With PBEsol, we obtain for a freestanding sheet of Ge2SSe a mean in-plane Young's modulus of the sheet of 42.50 N/m.
Calculations on a freestanding sheet of ZnSnBr6 with PBEsol yield a mean in-plane Young's modulus of the sheet of 19.57 N/m.
Calculations on a freestanding sheet of SnSSe with r2SCAN yield a mean in-plane Young's modulus of the sheet of 68.80 N/m.
With PBEsol, we obtain for a freestanding sheet of platinum disulfide a mean in-plane Young's modulus of the sheet of 81.47 N/m.
With PBE, we obtain for a sheet of BSb a mean in-plane Young's modulus of the sheet of 87.72 N/m.
With PBE, we obtain for a freestanding sheet of gallium selenide a mean in-plane Young's modulus of the sheet of 66.20 N/m.
With PBE, we obtain for a freestanding sheet of silicon a mean in-plane Young's modulus of the sheet of 72.32 N/m.
With LDA, we obtain for a freestanding sheet of thallium(I) oxide a mean in-plane Young's modulus of the sheet of 33.36 N/m.
Calculations on a freestanding sheet of GeSSe with SevenNet-0 (machine-learned potential) yield a mean in-plane Young's modulus of the sheet of 47.08 N/m.
Calculations on a freestanding sheet of bismuth telluride with PBE+D4 yield a mean in-plane Young's modulus of the sheet of 52.08 N/m.
Calculations on a freestanding sheet of boron arsenide with PET-MAD-S 1.6 (machine-learned potential) yield a mean in-plane Young's modulus of the sheet of 120.9 N/m.
Calculations on a freestanding sheet of GeBi2Se2Te2 with PBE yield a mean in-plane Young's modulus of the sheet of 71.77 N/m.